First-principles data

RPBE on rescaled r²SCAN geometries run on NbSi2 (space group P6222, No. 180), isolated [10-10] nanowire with a diameter of 0.45 nm, made, 9 atoms per repeat, as Nb3Si6 (remark: partly reconstructed from the ideal cut) finished: electronic density of states at the Fermi energy, N(EF) = 0.482 states/(eV atom)
RPBE on rescaled r²SCAN geometries run on Nb (space group Im-3m, No. 229), isolated [111] nanowire with a diameter of 1.73 nm, made, 37 atoms per repeat (remark: functionals differ widely on its moments; its moments gain little, and may vanish with more k-points) finished: electronic density of states at the Fermi energy, N(EF) = 1.19 states/(eV atom)
r²SCAN on PBEsol geometries run on PdAl (space group P213, No. 198), Pd lattice sites left vacant at random, 6.2 per 100 lattice sites, or 12% of the Pd sites finished: electronic density of states at the Fermi energy, N(EF) = 0.28 states/(eV atom)
PBEsol on rescaled r²SCAN geometries run on Ru (space group P63/mmc), free-standing 0.85 nm thick (0001) film, 4 atomic layers finished: electronic density of states at the Fermi energy, N(EF) = 1.26 states/(eV atom)
r²SCAN run on CoSi2 (space group Fm-3m, No. 225), isolated [100] nanowire with a diameter of 1.64 nm, made, 90 atoms per repeat, as Co30Si60 (remark: partly reconstructed from the ideal cut) finished: electronic density of states at the Fermi energy, N(EF) = 0.388 states/(eV atom)
GGA-PBEsol run on TiAl (space group P4/mmm, No. 123), Al randomly substituted for Ti, 5.9 per 100 lattice sites, or 12% of the Ti sites finished: electronic density of states at the Fermi energy, N(EF) = 0.72 states/(eV atom)
RPBE on rescaled r²SCAN geometries run on Rh (space group Fm-3m, No. 225), isolated 0.27 nm thick (110) slab, 2 atomic layers finished: electronic density of states at the Fermi energy, N(EF) = 1.39 states/(eV atom)
r²SCAN run on NbP (space group I41md, No. 109), isolated [110] nanowire with a diameter of 0.93 nm, made, 20 atoms per repeat, as Nb10P10 (remark: partly reconstructed from the ideal cut; magnetic here, unlike the bulk, perhaps spuriously; functionals differ widely on its moments; another spin state competes) finished: electronic density of states at the Fermi energy, N(EF) = 0.621 states/(eV atom)
RPBE on rescaled PBEsol geometries run on Co (space group Fm-3m), free-standing 2.2 nm thick (111) film, 11 atomic layers finished: electronic density of states at the Fermi energy, N(EF) = 1.19 states/(eV atom)
r²SCAN on PBEsol geometries run on Re2Al (space group I4/mmm, No. 139), Al randomly substituted for Re, 6.2 per 100 lattice sites, or 9% of the Re sites finished: electronic density of states at the Fermi energy, N(EF) = 0.44 states/(eV atom)
PBEsol on rescaled r²SCAN geometries run on MoSi2 (space group I4/mmm), free-standing 0.68 nm thick (110) film, 3 atomic layers, with 5.6 N atoms/nm² adsorbed in an ordered layer on the top face finished: DOS(EF) normalised by the number of atoms in the conductor = 0.352 states/(eV atom)
RPBE on rescaled r²SCAN geometries run on NiAl (space group Pm-3m), free-standing 0.79 nm diameter [100] nanowire, 12 atoms per repeat, as Al6Ni6 (remark: functionals differ widely on its moments; its moments gain little, and may vanish with more k-points) finished: electronic density of states at the Fermi energy, N(EF) = 0.676 states/(eV atom)
PBEsol on rescaled r²SCAN geometries run on RuAl (space group Pm-3m, No. 221), isolated [100] nanowire with a diameter of 1.47 nm, made, 38 atoms per repeat, as Al19Ru19 (remark: functionals differ widely on its moments) finished: electronic density of states at the Fermi energy, N(EF) = 1.01 states/(eV atom)
LDA on PBEsol geometries run on non-crystalline RhSi, melt-quenched (remark: not fully relaxed; a learned potential made the glass) finished: D(EF) = 0.33 states/(eV atom), energy above the Pnma crystal = 0.226 eV/atom
r²SCAN on PBEsol geometries run on amorphous Rh35Si65, melt-quenched (remark: a learned potential made the glass) finished: D(EF) = 0.29 states/(eV atom)
RPBE on rescaled r²SCAN geometries run on Cu (space group Fm-3m), free-standing 1.15 nm diameter [110] nanowire, 23 atoms per repeat finished: electronic density of states at the Fermi energy, N(EF) = 0.295 states/(eV atom)
r²SCAN run on NbAs (space group I41md, No. 109), isolated [100] nanowire with a diameter of 0.62 nm, made, 6 atoms per repeat, as Nb3As3 finished: electronic density of states at the Fermi energy, N(EF) = 0.707 states/(eV atom)
GGA-PBEsol run on CuAl2 (space group I4/mcm), antisite disorder, long-range order parameter -0.01, where 1 is ordered and 0 random (remark: the lattice partly rebuilt itself on relaxing; a cell changed shape, which a film might not allow) finished: electronic density of states at the Fermi energy, N(EF) = 0.33 states/(eV atom), total energy per atom referenced to the perfect lattice = 0.131 eV atom⁻¹
LDA on PBEsol geometries run on LiAl (space group Fd-3m, No. 227), Li lattice sites left vacant at random, 6.2 per 100 lattice sites, or 12% of the Li sites finished: electronic density of states at the Fermi energy, N(EF) = 0.14 states/(eV atom)
LDA on PBEsol geometries run on TaSi2 (space group P6222, No. 180), Ta randomly substituted for Si, 5.8 per 100 lattice sites, or 9% of the Si sites finished: electronic density of states at the Fermi energy, N(EF) = 0.37 states/(eV atom)
r²SCAN run on CoSi (space group P213, No. 198), isolated 0.66 nm thick (100) slab, 12 atomic layers, both faces Co/Si-terminated and cut 0.87 Å above the next Co/Si layer, with 5.2 O atoms/nm² adsorbed in an ordered layer on the top face (remark: magnetic here, unlike the bulk, perhaps spuriously) finished: DOS(EF) normalised by the number of atoms in the conductor = 0.308 states/(eV atom)
RPBE on rescaled r²SCAN geometries run on TiSi2 (space group Fddd, No. 70), isolated [010] nanowire with a diameter of 0.81 nm, made, with a the shortest axis and c the longest, 30 atoms per repeat, as Ti10Si20 (remark: partly reconstructed from the ideal cut; functionals differ widely on its moments) finished: electronic density of states at the Fermi energy, N(EF) = 0.447 states/(eV atom)
LDA on PBEsol geometries run on WSi2 (space group I4/mmm), randomly placed C atoms on Si sites, 5.8 per 100 lattice sites, or 9% of the Si sites (remark: many defects may have changed form on relaxing; some light atoms bonded to each other) finished: electronic density of states at the Fermi energy, N(EF) = 0.19 states/(eV atom)
PBEsol + non-self-consistent spin-orbit coupling on rescaled r²SCAN geometries run on Mo (space group Im-3m, No. 229), isolated 4.01 nm thick (110) slab, 18 atomic layers finished: electronic density of states at the Fermi energy, N(EF) = 0.642 states/(eV atom)